Calculated properties

Task: estimate the transition-state theory on optB88-vdW//r2SCAN+rVV10 result for the reaction [C2F3O2]* + HfCl4 → Cl* + [C2F3O2]HfCl3* at a full inhibitor layer of CF3COOH (bound by CF3COOH → C2O2F3* + ½ H2; 6.3 per nm²) on clean Ru(0001) surface (1.57 nm² cell, gas at 10 Pa) (remark: not checked against measurements; a higher saddle may lie on the way; from a constrained structure, not a true saddle; with estimated vibrations).
Answer: Arrhenius activation energy of the reaction from the adsorbed state (250 °C) 2.16 eV, log10 of the rate constant of the reaction from the adsorbed state in s⁻¹ (250 °C) -8.8, log10 of the reverse rate constant in s⁻¹ (250 °C) -8.6 and log10 of the reaction probability per collision (250 °C) -22.1

Q: What does transition-state theory on rev-vdW-DF2//r2SCAN+rVV10 give for the reaction OH* + H2 → H* + H2O on amorphous WO3 with 4.1 × 10¹⁴ OH/cm² (model of W native oxide) (1.46 nm² cell, gas at 10 Pa) (remark: r2SCAN+rVV10 missed its lab check on barriers; an upper limit; from a constrained structure, not a true saddle; one patch of a glass that a learned potential made; with estimated vibrations)?
A: The Arrhenius activation energy of the reaction from the adsorbed state (250 °C) is 1.62 eV, the log10 of the rate constant of the reaction from the adsorbed state in s⁻¹ (250 °C) is -3.4 and the log10 of the reaction probability per collision (250 °C) is -16.7.

Q: What does transition-state theory on rev-vdW-DF2//r2SCAN+rVV10 give for the reaction CH3S* + H2O → MeSH + OH* at a full inhibitor layer of methanethiol (bound by MeSH → CH3S* + ½ H2; 6.1 per nm²) on bare Cu(111) (1.48 nm² cell, gas at 10 Pa) (remark: r2SCAN+rVV10 missed its lab check on layers' densities and losses; a higher saddle may lie on the way; a lower path may exist)?
A: The Arrhenius activation energy of the reaction from the adsorbed state (250 °C) is 0.80 eV, the log10 of the rate constant of the reaction from the adsorbed state in s⁻¹ (250 °C) is 2.2, the log10 of the reverse rate constant in s⁻¹ (250 °C) is 13.0 and the log10 of the reaction probability per collision (250 °C) is -10.5.

Task: estimate the transition-state theory on optB88-vdW//r2SCAN+rVV10 result for the reaction NH2* + HexSH → C6H13S* + NH3 (HexSH = hexanethiol) on amorphous Si3N4 with 4.3 NH2 and 4.3 NH per 100 Å² of surface (1.16 nm² cell, gas at 10 Pa) (remark: r2SCAN+rVV10 missed its lab check on sticking probabilities; a higher saddle may lie on the way; its edge-sharing tetrahedra may be unusually reactive; one patch of a glass that a learned potential made; the slab has a lower form).
Answer: Arrhenius activation energy of the reaction from the adsorbed state (250 °C) 1.04 eV, log10 of the rate constant of the reaction from the adsorbed state in s⁻¹ (250 °C) 1.5, log10 of the reverse rate constant in s⁻¹ (250 °C) 10.7 and log10 of the reaction probability per collision (250 °C) -7.4

Task: estimate the transition-state theory on ωB97M-V//r2SCAN+rVV10 result for the reaction O-H* + MoO2Cl2 → O-MoO2Cl* + HCl at a full inhibitor layer of 2,2,6,6-tetramethyl-3,5-heptanedione (enol) (bound by Hthd + OH* → C11H19O2* + H2O; 1.4 per nm²), less one molecule per cell, on a-SiO2 (4.1 OH/nm²) (1.45 nm² cell, gas at 10 Pa) (remark: not checked against measurements; one patch of a glass that a learned potential made; the slab has a lower form; with estimated vibrations).
Answer: Arrhenius activation energy of the reaction from the adsorbed state (400 °C) 0.67 eV, log10 of the rate constant of the reaction from the adsorbed state in s⁻¹ (400 °C) 8.2, log10 of the reverse rate constant in s⁻¹ (400 °C) 9.4, Arrhenius activation energy of desorption of the gaseous product (400 °C) 0.38 eV, log10 of the rate constant of desorption of the gaseous product in s⁻¹ (400 °C) 12.8 and log10 of the reaction probability per collision (400 °C) -2.4

Task: estimate the transition-state theory on rev-vdW-DF2//r2SCAN+rVV10 result for the reaction O-H* + MoO2Cl2 → O-MoO2Cl* + HCl on TiN(111) + 1 ML O (next-layer N sites) + 1/3 ML H (on O) (0.93 nm² cell, gas at 10 Pa) (remark: this method missed its lab check on sticking probabilities; crowded by its periodic images; the adsorbed molecule is an ion; the path was followed in a higher electronic state).
Answer: Arrhenius activation energy of the reaction from the adsorbed state (250 °C) 0.78 eV and log10 of the rate constant of the reaction from the adsorbed state in s⁻¹ (250 °C) 5.2

Q: What does transition-state theory on r2SCAN+rVV10 give for the reaction HfCp(NMe2)3 → C11H22HfN3* + H* (by C-H scission; HfCp(NMe2)3 = (cyclopentadienyl)tris(dimethylamido)hafnium) at a full inhibitor layer of CF3COOH (bound by CF3COOH → C2OF3* + O* + ½ H2; 3.4 per nm²), less one molecule per cell, on clean W(110) surface (1.48 nm² cell, gas at 10 Pa) (remark: not checked against measurements; with estimated vibrations)?
A: The Arrhenius activation energy of the reaction from the adsorbed state (250 °C) is 0.04 eV, the log10 of the prefactor of the reaction from the adsorbed state in s⁻¹ (250 °C) is 13.1, the log10 of the rate constant of the reaction from the adsorbed state in s⁻¹ (250 °C) is 12.7 and the log10 of the reaction probability per collision (250 °C) is 0.0.

Q: What does transition-state theory on HSE06-D3(BJ)//r2SCAN+rVV10 give for the reaction Si-H* + GeH4 → Si-GeH3* + H2 on Si(110) at 1 ML H coverage (one H on every top-layer Si) (1.25 nm² cell, gas at 10 Pa) (remark: r2SCAN+rVV10 missed its lab check on sticking probabilities)?
A: The Arrhenius activation energy of the reaction from the adsorbed state (250 °C) is 2.33 eV, the log10 of the rate constant of the reaction from the adsorbed state in s⁻¹ (250 °C) is -10.7 and the log10 of the reaction probability per collision (250 °C) is -23.2.

Q: What does transition-state theory on r2SCAN+rVV10 give for the reaction O-[C6H11]* + HfCl4 → O-HfCl3* + [C6H11]Cl at a full inhibitor layer of 3-hexyne (bound by hexyne + H* → C6H11*; 2.7 per nm²) on amorphous MoO3 with 4.1 × 10¹⁴ OH/cm² (model of Mo native oxide) (1.46 nm² cell, gas at 10 Pa) (remark: not checked against measurements; from a constrained structure, not a true saddle; its electronic state is in doubt; one patch of a glass that a learned potential made; other bonds change too; with estimated vibrations)?
A: The Arrhenius activation energy of the reaction from the adsorbed state (250 °C) is 0.55 eV, the log10 of the prefactor of the reaction from the adsorbed state in s⁻¹ (250 °C) is 13.6, the log10 of the rate constant of the reaction from the adsorbed state in s⁻¹ (250 °C) is 8.3, the log10 of the reverse rate constant in s⁻¹ (250 °C) is 11.8 and the log10 of the reaction probability per collision (250 °C) is -0.3.

Task: estimate the transition-state theory on r2SCAN+rVV10 result for the reaction PhCOOH → C7H5O2* + H* (by O-H scission; PhCOOH = benzoic acid) on clean Mo(110) surface (1.12 nm² cell, gas at 10 Pa) (remark: this method missed its lab check on sticking probabilities).
Answer: Arrhenius activation energy of the reaction from the adsorbed state (250 °C) 0.50 eV, log10 of the prefactor of the reaction from the adsorbed state in s⁻¹ (250 °C) 12.9, log10 of the rate constant of the reaction from the adsorbed state in s⁻¹ (250 °C) 8.1, log10 of the reverse rate constant in s⁻¹ (250 °C) -1.8 and log10 of the reaction probability per collision (250 °C) 0.0

Q: What does transition-state theory on r2SCAN+rVV10 give for the reaction [C4H10O3Si]H* + HfCp(NMe2)3 → [C4H10O3Si]Hf(C5H5)(NMe2)2* + HNMe2 (HfCp(NMe2)3 = (cyclopentadienyl)tris(dimethylamido)hafnium) at a full inhibitor layer of butyltrihydroxysilane (bound by Si(nBu)(OH)3 + OH* → SiC4H11O3* + H2O; 4.2 per nm²), less one molecule per cell, on a-HfO2 (6.7 OH/nm²) (1.19 nm² cell, gas at 10 Pa) (remark: not checked against measurements; an unconfirmed saddle; one patch of a glass that a learned potential made; the reference layer relaxed to a lower form; with estimated vibrations)?
A: The Arrhenius activation energy of the reaction from the adsorbed state (250 °C) is 0.14 eV, the log10 of the prefactor of the reaction from the adsorbed state in s⁻¹ (250 °C) is 11.0, the log10 of the rate constant of the reaction from the adsorbed state in s⁻¹ (250 °C) is 9.6, the log10 of the reverse rate constant in s⁻¹ (250 °C) is 8.4 and the log10 of the reaction probability per collision (250 °C) is -1.6.

Q: What does transition-state theory on r2SCAN+rVV10 give for the reaction OH* + aniline → NHPh* + H2O on Si0.5Ge0.5(100), with OH on each dimer's Si and H on its Ge, on alternate sides of the row (1.22 nm² cell, gas at 10 Pa) (remark: this method missed its lab check on sticking probabilities; one random arrangement of the alloy; with estimated vibrations)?
A: The Arrhenius activation energy of the reaction from the adsorbed state (250 °C) is 1.53 eV, the log10 of the prefactor of the reaction from the adsorbed state in s⁻¹ (250 °C) is 12.0, the log10 of the rate constant of the reaction from the adsorbed state in s⁻¹ (250 °C) is -2.7, the log10 of the reverse rate constant in s⁻¹ (250 °C) is 0.5 and the log10 of the reaction probability per collision (250 °C) is -14.0.

Q: What does transition-state theory on r2SCAN+rVV10 give for the reaction [C4H7O2]* + Mo(CO)6 → [C4H7O2]Mo(CO)5* + CO at a full inhibitor layer of butanoic acid (bound by nPrCOOH + OH* → C4H7O2* + H2O; 4.5 per nm²) on a-Al2O3 (7.2 OH/nm²) (1.11 nm² cell, gas at 10 Pa) (remark: not checked against measurements; one patch of a glass that a learned potential made; the slab has a lower form; with estimated vibrations)?
A: The Arrhenius activation energy of the reaction from the adsorbed state (250 °C) is 1.63 eV, the log10 of the prefactor of the reaction from the adsorbed state in s⁻¹ (250 °C) is 12.3, the log10 of the rate constant of the reaction from the adsorbed state in s⁻¹ (250 °C) is -3.4, the log10 of the reverse rate constant in s⁻¹ (250 °C) is 9.9 and the log10 of the reaction probability per collision (250 °C) is -16.1.

Task: estimate the transition-state theory on HSE06-D3(BJ)//r2SCAN+rVV10 result for the reaction O-H* + Mo(NMe2)4 → O-Mo(NMe2)3* + HNMe2 (with further changes of bonds; Mo(NMe2)4 = tetrakis(dimethylamido)molybdenum) on a-Ta2O5 (4.7 OH/nm²) (1.27 nm² cell, gas at 10 Pa) (remark: r2SCAN+rVV10 missed its lab check on sticking probabilities; a spin crossing wasn't calculated; its electronic state is in doubt; one patch of a glass that a learned potential made; the path was followed in a higher electronic state; the slab has a lower form; with estimated vibrations).
Answer: Arrhenius activation energy of the reaction from the adsorbed state (250 °C) 1.05 eV, log10 of the rate constant of the reaction from the adsorbed state in s⁻¹ (250 °C) 9.0 and log10 of the reaction probability per collision (250 °C) -3.0

Task: estimate the transition-state theory on rev-vdW-DF2//r2SCAN+rVV10 result for the reaction Hf(NMe2)4 → C8H23HfN4* + H* (by C-H scission; Hf(NMe2)4 = tetrakis(dimethylamido)hafnium) at a full inhibitor layer of (dimethylamino)trimethylsilane (bound by SiMe3(NMe2) → SiC5H14N* + ½ H2; 1.8 per nm²), less one molecule per cell, on clean Pt(111) surface (1.67 nm² cell, gas at 10 Pa) (remark: not checked against measurements; with estimated vibrations).
Answer: Arrhenius activation energy of the reaction from the adsorbed state (250 °C) 0.71 eV, log10 of the rate constant of the reaction from the adsorbed state in s⁻¹ (250 °C) 6.2, log10 of the reverse rate constant in s⁻¹ (250 °C) 5.1 and log10 of the reaction probability per collision (250 °C) 0.0

Task: estimate the transition-state theory on ωB97M-V//r2SCAN+rVV10 result for the reaction [C2H5O]* + Hf(NMe2)4 → NMe2* + [C2H5O]Hf(NMe2)3 (Hf(NMe2)4 = tetrakis(dimethylamido)hafnium) at a full inhibitor layer of ethanol (bound by EtOH + OH* → C2H5O* + H2O; 4.5 per nm²) on hydroxylated m-ZrO2(-111) with 4.5 × 10¹⁴ bridging OH/cm² (1.33 nm² cell, gas at 10 Pa) (remark: not checked against measurements; from a constrained structure, not a true saddle; with estimated vibrations).
Answer: Arrhenius activation energy of the reaction from the adsorbed state (250 °C) 1.15 eV, log10 of the rate constant of the reaction from the adsorbed state in s⁻¹ (250 °C) -4.0 and log10 of the reaction probability per collision (250 °C) -17.0